Computed values

Compound, Symmetry, Theory, Result
La9 Ni5 O19, Fmm2, r²SCAN+U, mean Bader basin volume (La) 18.6 Å³; mean Bader basin volume (Ni) 8.6 Å³; mean Bader basin volume (O) 13.5 Å³
ScHf2Ru3, P4/mmm, r2SCAN, permittivity at 633 nm (ε1) 3.7; permittivity at 633 nm (ε2) 23